Relaxed structures from a DFT study of interstitial O near the interface of amorphous HfO2 on amorphous Al2O3

They can include metastable forms and reference structures, such as a clean host or a free molecule. Learned potentials proposed many of the starting structures, and made any amorphous part.

A periodic cell (Al52Hf40O159, charge +2, net moment 2 μB), relaxed in r2SCAN:
251
Lattice="11 0 0 0 11 0 0 0 23.3476" pbc="T T T"
O 0.774 4.533 0.147
Hf 0.06 6.564 0.25
Hf 1.201 9.537 0.352
O 2.436 0.187 0.497
Hf 4.709 2.284 0.457
O 9.687 3.103 0.541
O 3.846 5.439 0.534
O 7.021 7.232 0.632
Hf 8.176 1.858 0.807
Hf 4.507 10.012 1.002
Hf 8.024 8.922 1.086
O 9.908 8.112 1.151
O 1.468 7.679 1.438
O 4.397 7.796 1.39
O 8.533 10.966 1.415
O 7.54 4.987 1.588
O 0.992 1.941 1.65
Hf 5.473 5.801 1.828
O 6.269 9.782 1.869
O 4.416 1.089 2.006
O 5.109 3.733 1.97
Hf 0.108 3.756 2.142
O 10.28 5.653 2.059
O 0.727 9.983 2.298
O 7.085 1.769 2.622
O 3.318 9.879 2.624
Hf 2.315 0.709 2.717
O 1.73 4.374 3.009
Hf 10.831 8.2 3.013
Hf 2.999 7.924 3.147
O 8.481 9.064 3.143
Hf 8.522 5.287 3.343
Hf 7.39 10.88 3.347
O 4.07 6.247 3.424
O 9.584 3.478 3.522
O 6.685 6.512 3.451
Hf 5.296 2.593 3.664
O 1.326 7.042 3.917
O 3.466 1.792 4.093
O 9.546 6.996 4.142
O 7.11 3.972 4.297
O 8.993 0.525 4.434
O 1.262 0.829 4.415
O 4.507 4.179 4.606
Hf 2.614 5.112 4.576
Hf 7.622 7.993 4.719
O 6.448 9.766 4.787
O 10.917 9.06 4.896
Hf 8.444 2.474 4.996
O 3.354 8.471 4.999
O 6.487 1.557 5.139
Hf 5.831 5.594 5.337
Hf 10.777 0.003 5.392
O 7.911 6.017 5.541
O 1.913 3.488 5.572
O 5.929 7.567 5.876
O 4.221 0.176 6.026
Hf 2.632 1.526 6.02
Hf 10.788 7.158 6.002
O 10.335 1.983 6.079
O 10.277 5.069 6.095
Hf 4.762 9.218 6.09
O 8.671 8.637 6.243
O 1.522 6.002 6.254
O 4.027 5.798 6.546
O 4.313 2.681 6.741
O 1.442 10.93 6.772
O 8.302 3.192 6.866
Hf 5.662 1.199 7.117
Hf 0.876 4.14 7.147
O 6.385 4.872 7.162
Hf 8.536 5.16 7.262
O 1.091 8.19 7.361
O 9.954 10.63 7.385
O 7.767 0.863 7.46
Hf 7.973 9.868 7.575
O 5.944 10.144 7.714
O 1.676 2.346 7.816
O 9.793 6.928 7.777
Hf 2.689 6.964 7.782
Hf 4.63 4.308 7.922
Hf 9.556 1.754 7.963
O 3.857 8.644 7.953
Hf 0.689 9.936 8.333
O 2.397 4.932 8.369
O 10.242 3.807 8.466
O 3.918 0.785 8.571
O 5.925 2.578 8.815
O 8.288 5.608 9.269
O 0.06 0.831 9.355
O 8.477 9.298 9.376
O 3.857 3.155 9.516
O 4.739 5.693 9.508
Hf 4.347 10.087 9.504
Hf 2.22 1.633 9.642
O 2.122 10.389 9.723
O 8.858 2.059 9.846
Hf 9.429 7.324 9.777
O 2.598 6.958 9.891
O 0.131 8.552 9.913
O 5.857 8.617 10.047
Hf 9.242 4.055 10.255
O 5.88 0.143 10.481
O 1.551 3.547 10.52
Hf 3.018 4.867 10.472
O 7.167 3.719 10.757
Hf 4.596 7.312 10.778
Hf 5.36 2.201 10.882
O 10.311 5.842 10.898
Hf 7.3 9.734 11.067
Hf 10.157 0.987 11.24
O 3.594 1.293 11.25
O 3.563 9.026 11.22
O 8.34 7.836 11.431
Hf 1.438 9.033 11.408
O 1.151 1.417 11.722
O 7.672 4.466 11.726
O 8.269 0.356 11.787
O 10.188 3.024 11.782
O 4.568 3.94 11.787
Al 0.926 3.245 12.146
O 10.89 10.156 12.067
O 3.397 6.087 12.206
O 5.936 6.612 12.194
Al 10.627 6.131 12.606
O 6.357 2.019 12.695
O 0.93 7.444 12.713
Al 2.661 1.196 12.78
Al 5.082 5.21 12.891
Al 7.436 7.316 12.906
O 0.756 4.838 13.033
O 6.908 9.129 12.979
Al 8.023 1.371 13.302
O 2.043 10.415 13.252
O 2.2 2.903 13.397
O 8.923 6.068 13.374
O 9.858 0.943 13.554
Al 2.402 6.744 13.568
O 4.141 0.655 13.726
Al 0.258 10.745 13.85
O 6.42 4.516 13.995
O 3.388 8.158 14.07
Al 5.557 1.538 14.205
O 8.605 2.9 14.159
Al 8.158 4.589 14.172
Al 3.514 10.004 14.312
O 4.432 5.718 14.528
O 6.99 0.489 14.553
Al 6.792 9.714 14.646
Al 1.523 4.105 14.671
O 6.739 7.298 14.724
O 0.826 1.206 14.937
Al 10.197 2.191 14.886
Al 4.828 7.513 15.006
O 1.94 5.873 15.073
O 5.125 9.45 15.223
O 10.705 9.685 15.164
O 10.806 3.876 15.31
Al 5.356 4.473 15.394
O 5.191 2.678 15.568
O 8.135 9.206 15.681
O 3.049 10.803 15.844
O 8.357 5.212 15.863
Al 8.132 7.366 15.94
O 2.372 3.22 16.009
Al 2.166 1.357 16.065
O 9.925 7.109 16.133
O 9.544 1.272 16.251
Al 10.22 5.224 16.445
Al 9.247 10.457 16.37
Al 0.008 8.499 16.465
O 4.241 7.261 16.659
Al 2.272 6.297 16.823
O 5.831 4.905 17.028
O 1.581 7.966 17.141
Al 4.26 10.296 17.097
Al 5.508 2.303 17.336
O 0.688 5.571 17.373
O 7.224 2.874 17.471
Al 7.621 4.72 17.451
O 7.317 7.124 17.513
O 8.001 0.031 17.643
O 5.347 0.618 17.586
Al 8.527 1.702 17.599
O 10.322 9.735 17.608
O 2.498 1.557 17.769
Al 2.51 3.394 17.806
Al 5.555 7.554 17.808
O 3.156 5.169 17.918
O 9.541 4.423 17.953
O 5.455 9.262 17.98
O 2.9 10.083 18.272
O 4.37 3.147 18.481
Al 4.84 4.959 18.55
Al 6.727 10.339 18.63
Al 2.049 8.665 18.715
O 1.12 3.566 18.937
Al 0.135 5.088 19.054
O 9.187 2.066 19.164
O 7.614 5.171 19.185
O 5.266 6.578 19.207
Al 10.64 10.396 19.233
Al 2.629 0.534 19.304
Al 7.99 7.041 19.303
O 0.8 0.662 19.542
O 9.713 6.931 19.509
O 7.564 8.921 19.453
Al 8.807 3.853 19.634
O 0.623 9.012 19.689
O 3.007 7.944 19.987
O 6.675 0.449 20.116
O 1.076 6.271 20.051
Al 0.913 2.337 20.196
O 2.674 2.024 20.329
O 5.305 4.442 20.318
O 9.412 10.764 20.41
Al 8.257 1.271 20.532
Al 3.912 3.222 20.467
Al 10.966 7.596 20.498
O 10.261 4.241 20.567
O 3.736 10.685 20.588
O 7.79 3.023 20.836
Al 2.66 6.346 20.839
Al 5.761 6.108 20.979
O 7.262 7.061 21.018
O 2.937 4.574 21.171
Al 7.223 8.809 21.176
Al 3.951 8.933 21.154
Al 5.269 0.33 21.283
O 5.027 2.256 21.467
O 5.628 9.41 21.546
Al 6.368 3.495 21.654
O 4.36 6.985 21.708
O 0.456 2.431 21.923
O 0.089 8.126 22.206
Al 9.528 10.641 22.164
O 8.502 1.056 22.309
Al 10.384 3.886 22.375
O 6.436 5.114 22.394
O 8.356 9.329 22.442
O 2.005 6.435 22.554
O 9.459 5.558 22.734
O 3.139 8.938 22.845
O 0.088 10.964 22.874
Al 2.532 4.584 22.957
O 5.212 0.397 23.065
Al 1.356 1.569 23.256
O 6.628 2.745 23.305
O 2.842 2.82 23.254
Al 7.797 5.758 23.324
Al 3.499 7.139 23.32

A periodic cell (Al52Hf40O159, charge +2, net moment 2 μB), relaxed in r2SCAN:
251
Lattice="11 0 0 0 11 0 0 0 23.3476" pbc="T T T"
Al 3.325 7.156 0.03
O 0.768 4.51 0.154
Hf 0.075 6.548 0.243
Hf 1.21 9.484 0.338
Hf 4.711 2.307 0.452
O 9.689 3.087 0.518
O 3.778 5.45 0.546
O 2.442 0.156 0.557
O 7.118 7.247 0.66
Hf 8.188 1.848 0.818
Hf 4.527 9.991 0.973
Hf 8.082 8.932 1.076
O 1.758 7.595 1.197
O 10.072 8.23 1.155
O 4.43 7.829 1.344
O 8.598 10.982 1.49
O 7.51 4.981 1.599
O 0.987 1.923 1.678
Hf 5.4 5.831 1.829
O 6.329 9.813 1.799
O 4.436 1.16 2.029
O 5.097 3.765 1.969
O 10.219 5.657 2.04
Hf 0.071 3.753 2.128
O 0.927 9.831 2.375
Hf 2.352 0.705 2.742
O 7.104 1.779 2.685
O 3.488 9.938 2.699
O 1.689 4.399 2.966
Hf 2.927 8.013 3.094
Hf 10.706 8.286 3.134
O 8.461 9.027 3.169
Hf 8.465 5.281 3.332
Hf 7.392 10.871 3.338
O 3.96 6.308 3.363
O 9.547 3.483 3.532
O 6.617 6.474 3.506
Hf 5.276 2.621 3.664
O 1.226 7.13 3.719
O 3.456 1.822 4.123
O 9.444 6.981 4.202
O 1.233 0.845 4.422
O 7.081 4.001 4.351
O 8.93 0.542 4.521
Hf 2.58 5.156 4.507
O 4.485 4.234 4.573
Hf 7.483 7.966 4.744
O 6.357 9.767 4.739
Hf 8.365 2.508 5.025
O 3.212 8.461 5.038
O 10.8 9.132 4.979
O 6.419 1.621 5.243
Hf 10.742 0.096 5.455
O 1.855 3.523 5.5
Hf 5.747 5.573 5.51
O 7.771 6.068 5.723
O 5.742 7.58 5.863
Hf 2.591 1.624 6.04
Hf 4.645 9.308 6.04
O 4.153 0.273 6.095
O 10.092 5.141 6.115
O 1.398 6.079 6.056
Hf 10.546 7.217 6.095
O 10.283 2.066 6.176
O 8.57 8.646 6.253
O 3.872 5.666 6.619
O 1.388 0.048 6.829
O 4.243 2.806 6.836
O 8.153 3.194 6.897
Hf 0.692 4.197 6.97
Hf 5.608 1.309 7.233
O 6.293 4.993 7.424
Hf 8.406 5.136 7.426
O 0.933 8.2 7.355
O 9.875 10.67 7.415
Hf 2.621 6.975 7.619
Hf 7.891 9.9 7.597
O 7.684 0.899 7.672
O 5.852 10.184 7.697
O 1.636 2.514 7.839
O 9.567 6.945 7.866
O 3.698 8.726 7.898
Hf 9.441 1.814 8.057
Hf 4.636 4.203 8.236
O 10.133 3.84 8.341
Hf 0.633 9.955 8.338
O 1.566 5.369 8.439
O 3.829 0.904 8.642
O 5.829 2.653 8.914
O 4.066 5.983 9.264
O 10.997 0.834 9.389
O 8.364 9.326 9.389
O 8.371 5.464 9.537
Hf 4.268 10.095 9.454
Hf 2.117 1.683 9.615
O 2.083 10.4 9.724
O 3.341 3.51 9.803
Hf 9.398 7.432 9.844
O 10.988 8.707 9.909
O 5.75 8.575 9.996
O 9.009 2.285 10.055
O 2.263 7.317 10.174
Hf 9.699 4.184 10.288
Hf 2.253 5.237 10.317
O 5.819 0.148 10.438
O 0.847 3.746 10.544
Hf 5.293 2.163 10.845
Hf 4.465 7.311 10.819
O 10.541 6.096 10.919
O 5.63 4.245 11.148
Hf 7.171 9.705 11.082
O 3.488 1.324 11.203
Hf 10.141 0.841 11.306
O 3.622 9.114 11.255
O 8.248 7.855 11.428
Hf 1.505 8.969 11.366
O 8.257 0.282 11.788
O 1.072 1.522 11.756
O 3.389 5.834 12.094
O 10.907 10.119 12.075
O 5.884 6.685 12.177
Al 0.92 3.284 12.271
O 10.121 2.906 12.363
O 9.245 4.089 12.367
O 6.513 1.971 12.541
Al 5.244 5.082 12.74
Al 10.665 6.253 12.694
Al 2.65 1.183 12.78
O 4.668 3.223 12.826
O 1.029 7.48 12.806
Al 7.405 7.324 12.948
O 0.823 4.921 13.034
O 6.845 9.138 13.001
O 2.061 10.388 13.204
Al 8.057 1.289 13.39
O 2.256 2.938 13.389
O 8.978 6.275 13.438
Al 2.507 6.633 13.534
O 4.163 0.621 13.643
O 9.819 0.767 13.653
O 6.666 4.588 13.855
Al 0.296 10.66 13.873
Al 5.507 1.665 14.038
O 3.492 8.091 13.952
Al 8.4 4.499 14.084
Al 3.557 9.968 14.252
O 8.558 2.738 14.408
O 4.561 5.668 14.399
O 6.883 0.501 14.513
Al 1.592 4.101 14.724
O 6.753 7.296 14.74
Al 6.775 9.738 14.671
O 0.889 1.194 14.85
Al 10.22 2.112 14.921
Al 4.883 7.444 14.947
O 2.073 5.826 15.076
O 10.836 3.855 15.239
O 5.114 9.424 15.246
O 10.8 9.632 15.212
Al 5.565 4.489 15.265
O 5.294 2.717 15.498
O 8.183 9.21 15.627
O 8.456 5.18 15.82
O 3.064 10.775 15.781
Al 8.195 7.343 15.897
O 2.4 3.163 16.011
Al 2.191 1.312 16.052
O 9.987 7.081 16.151
O 9.719 1.197 16.352
Al 10.281 5.206 16.429
Al 9.312 10.401 16.396
Al 0.076 8.445 16.505
O 4.277 7.188 16.606
Al 2.393 6.267 16.823
O 5.927 4.898 16.953
Al 4.31 10.261 17.018
Al 5.587 2.277 17.247
O 1.648 7.912 17.153
O 0.787 5.496 17.314
O 7.3 2.84 17.43
Al 7.706 4.672 17.397
O 5.392 0.592 17.523
O 7.372 7.138 17.478
O 8.037 0 17.629
Al 8.591 1.663 17.602
O 10.358 9.663 17.645
O 2.564 1.514 17.748
Al 2.599 3.35 17.798
Al 5.599 7.527 17.758
O 9.634 4.398 17.944
O 3.238 5.122 17.93
O 5.487 9.233 17.938
O 2.952 10.051 18.218
O 4.473 3.11 18.438
Al 4.949 4.924 18.504
Al 6.739 10.328 18.61
Al 2.112 8.64 18.707
O 1.2 3.506 18.928
Al 0.228 5.015 19.001
O 7.669 5.145 19.126
O 9.198 2.066 19.178
O 5.332 6.557 19.173
Al 10.701 10.363 19.247
Al 2.704 0.49 19.271
Al 7.995 7.034 19.281
O 0.869 0.627 19.537
O 9.708 6.984 19.516
O 7.556 8.919 19.463
Al 8.86 3.857 19.633
O 0.703 8.996 19.708
O 1.127 6.262 19.947
O 3.083 7.909 19.949
O 6.704 0.449 20.108
Al 1.004 2.29 20.2
O 2.762 1.983 20.302
O 5.376 4.43 20.299
Al 3.99 3.199 20.426
O 9.463 10.772 20.408
Al 8.282 1.273 20.544
O 10.325 4.253 20.549
Al 0.011 7.563 20.468
O 3.805 10.641 20.546
Al 2.702 6.306 20.782
O 7.876 3.049 20.896
Al 5.748 6.109 20.993
O 7.267 7.034 21.014
O 2.993 4.53 21.133
Al 7.246 8.783 21.184
Al 3.998 8.886 21.154
Al 5.301 0.317 21.283
O 5.086 2.255 21.462
O 5.664 9.397 21.605
Al 6.412 3.501 21.664
O 4.34 6.971 21.732
O 0.489 2.406 21.914
O 0.102 8.095 22.187
Al 9.565 10.632 22.151
O 8.499 1.016 22.331
Al 10.402 3.873 22.348
O 6.417 5.117 22.426
O 1.956 6.348 22.436
O 8.401 9.315 22.44
O 9.466 5.547 22.73
O 3.121 8.965 22.791
Al 2.525 4.564 22.912
O 0.103 10.957 22.909
O 5.189 0.414 23.064
O 2.836 2.799 23.247
Al 1.361 1.544 23.284
O 6.648 2.744 23.329
Al 7.803 5.741 23.335

A periodic cell (Al52Hf40O159, charge +1, net moment 1 μB), relaxed in r2SCAN:
251
Lattice="11 0 0 0 11 0 0 0 23.3476" pbc="T T T"
Al 7.811 5.745 0.005
Al 3.327 7.166 0.055
O 0.771 4.52 0.155
Hf 0.076 6.566 0.232
Hf 1.198 9.51 0.375
O 2.429 0.176 0.548
Hf 4.708 2.288 0.463
O 9.684 3.108 0.534
O 3.774 5.455 0.555
O 7.141 7.261 0.643
Hf 8.186 1.858 0.821
Hf 4.546 9.992 1.002
O 10.095 8.244 1.141
Hf 8.109 8.946 1.096
O 1.725 7.606 1.248
O 4.444 7.813 1.36
O 8.603 10.984 1.444
O 7.527 4.979 1.606
O 0.987 1.942 1.678
Hf 5.423 5.806 1.829
O 6.339 9.803 1.827
O 4.445 1.118 2.021
O 5.098 3.745 1.961
O 10.27 5.703 2.046
Hf 0.108 3.777 2.147
O 0.889 9.863 2.375
O 7.097 1.767 2.628
Hf 2.345 0.7 2.742
O 3.453 9.915 2.678
O 1.704 4.382 3.038
Hf 3.007 7.968 3.132
Hf 10.798 8.187 3.112
O 8.505 9.03 3.158
Hf 8.486 5.278 3.366
O 4.045 6.271 3.401
Hf 7.401 10.882 3.367
O 9.581 3.495 3.532
O 6.663 6.503 3.468
Hf 5.29 2.601 3.676
O 1.329 7.058 3.791
O 3.45 1.822 4.096
O 9.528 6.961 4.194
O 7.099 3.969 4.309
O 9.005 0.519 4.441
O 1.265 0.812 4.429
O 4.501 4.208 4.576
Hf 2.597 5.141 4.603
Hf 7.58 7.974 4.735
O 6.452 9.754 4.784
O 10.884 9.057 4.95
Hf 8.428 2.468 5.008
O 3.308 8.448 5.024
O 6.488 1.548 5.131
Hf 10.78 0.019 5.436
Hf 5.799 5.598 5.385
O 1.889 3.519 5.596
O 7.874 6.01 5.596
O 5.878 7.577 5.879
O 4.207 0.192 6.009
Hf 2.631 1.544 6.043
O 10.32 1.988 6.122
Hf 10.639 7.166 6.12
Hf 4.707 9.249 6.11
O 10.201 5.092 6.185
O 1.448 6.043 6.202
O 8.667 8.591 6.258
O 3.969 5.739 6.565
O 4.293 2.696 6.691
O 1.431 10.927 6.8
O 8.252 3.178 6.855
Hf 5.664 1.245 7.195
Hf 0.798 4.143 7.157
O 6.366 4.914 7.213
O 7.769 0.837 7.449
Hf 8.457 5.118 7.368
O 0.996 8.163 7.413
O 9.932 10.609 7.397
Hf 7.949 9.851 7.576
O 5.922 10.153 7.707
O 1.627 2.363 7.817
Hf 2.643 6.953 7.765
O 9.653 6.909 7.883
Hf 9.499 1.767 8.008
Hf 4.662 4.207 7.978
O 3.801 8.667 7.956
O 2.153 5.024 8.42
Hf 0.663 9.942 8.355
O 3.878 0.81 8.512
O 10.104 3.815 8.524
O 5.988 2.644 8.728
O 0.026 0.816 9.361
O 8.193 5.559 9.417
O 4.596 5.726 9.442
O 8.438 9.301 9.385
O 3.718 3.218 9.525
Hf 4.332 10.153 9.515
Hf 2.214 1.675 9.646
O 2.107 10.392 9.726
O 8.846 2.03 9.92
O 2.523 7.055 9.918
Hf 9.387 7.331 9.867
O 0.075 8.561 9.955
O 5.812 8.642 10.017
O 5.919 0.209 10.382
Hf 9.129 4.009 10.398
Hf 2.889 4.886 10.449
O 1.44 3.545 10.522
Hf 5.444 2.34 10.711
Hf 4.532 7.33 10.722
O 10.292 5.841 10.959
Hf 7.24 9.761 11.047
O 7.174 3.791 11.085
O 3.655 1.271 11.166
O 3.587 9.077 11.239
Hf 10.177 0.948 11.258
Hf 1.486 9.043 11.379
O 8.257 7.882 11.457
O 1.186 1.393 11.69
O 4.471 3.912 11.744
O 8.309 0.28 11.816
O 10.167 2.988 11.885
O 5.867 6.583 12.124
O 10.931 10.141 12.099
Al 0.931 3.189 12.162
O 3.402 6.091 12.167
O 6.425 2.001 12.612
Al 10.909 6.184 12.556
Al 2.74 1.171 12.703
O 1.126 7.472 12.714
Al 5.024 5.18 12.809
Al 7.281 7.345 12.857
O 0.894 4.812 12.99
O 8.384 5.747 13.038
O 6.752 9.15 12.964
Al 8.049 1.331 13.281
O 2.084 10.436 13.261
O 2.212 2.826 13.414
O 9.883 0.919 13.574
O 9.498 6.54 13.639
Al 2.558 6.746 13.61
O 4.217 0.634 13.657
Al 0.298 10.73 13.87
O 6.27 4.386 13.953
Al 5.586 1.583 14.131
O 3.482 8.197 14.076
O 8.565 2.826 14.217
Al 7.978 4.436 14.222
Al 3.562 10.035 14.297
O 6.991 0.509 14.537
O 4.392 5.754 14.476
Al 6.785 9.75 14.633
Al 1.545 4.098 14.65
O 6.736 7.285 14.698
Al 10.21 2.165 14.899
O 0.82 1.19 14.989
Al 4.875 7.538 15.027
O 1.946 5.881 15.074
O 10.733 9.659 15.179
O 10.819 3.865 15.264
O 5.158 9.478 15.307
Al 5.222 4.45 15.377
O 5.144 2.644 15.556
O 8.146 9.211 15.634
O 8.335 5.204 15.799
O 3.107 10.851 15.818
Al 8.146 7.377 15.91
Al 2.199 1.376 16.049
O 2.406 3.249 16.003
O 9.909 7.104 16.24
O 9.547 1.256 16.265
Al 10.221 5.215 16.405
Al 9.258 10.446 16.364
Al 0.01 8.486 16.492
O 4.269 7.254 16.659
Al 2.26 6.278 16.828
O 5.809 4.892 16.982
O 1.587 7.944 17.149
Al 4.304 10.287 17.068
Al 5.5 2.289 17.317
O 0.695 5.52 17.343
O 7.214 2.865 17.422
Al 7.612 4.708 17.406
O 7.312 7.125 17.485
O 7.994 0.008 17.632
O 5.36 0.613 17.614
Al 8.505 1.683 17.588
O 10.321 9.733 17.617
O 2.524 1.572 17.756
Al 2.518 3.402 17.809
Al 5.562 7.558 17.821
O 9.527 4.409 17.904
O 3.172 5.168 17.919
O 5.458 9.259 18.02
O 2.909 10.081 18.227
O 4.396 3.152 18.485
Al 4.867 4.958 18.55
Al 2.074 8.664 18.707
Al 6.737 10.331 18.65
O 1.126 3.551 18.938
Al 0.138 5.074 19.032
O 7.604 5.158 19.138
O 9.15 2.073 19.15
O 5.274 6.574 19.214
Al 10.661 10.398 19.231
Al 2.663 0.524 19.278
Al 7.988 7.025 19.291
O 0.83 0.657 19.53
O 9.713 6.903 19.499
O 7.586 8.91 19.466
Al 8.803 3.856 19.614
O 0.638 9.006 19.673
O 1.107 6.274 19.973
O 3.033 7.943 19.969
O 6.694 0.444 20.128
Al 0.954 2.322 20.201
O 2.708 2.009 20.315
O 5.332 4.448 20.333
O 9.439 10.791 20.406
Al 8.262 1.284 20.544
Al 3.946 3.21 20.454
O 10.261 4.248 20.547
Al 10.984 7.575 20.465
O 3.764 10.666 20.561
Al 2.679 6.334 20.808
O 7.814 3.047 20.86
Al 5.732 6.121 21.023
O 7.256 7.039 21.011
O 2.955 4.552 21.141
Al 7.241 8.788 21.192
Al 3.965 8.908 21.169
Al 5.277 0.321 21.284
O 5.054 2.253 21.459
O 5.645 9.397 21.561
Al 6.38 3.506 21.673
O 4.319 6.984 21.741
O 0.467 2.428 21.92
O 0.081 8.1 22.167
Al 9.551 10.652 22.157
O 8.507 1.052 22.318
Al 10.384 3.884 22.365
O 6.416 5.126 22.44
O 8.391 9.331 22.435
O 1.953 6.375 22.464
O 9.465 5.553 22.729
O 3.12 8.967 22.823
Al 2.522 4.573 22.928
O 0.1 10.966 22.893
O 5.195 0.399 23.061
O 2.838 2.808 23.245
Al 1.35 1.558 23.284
O 6.633 2.739 23.314
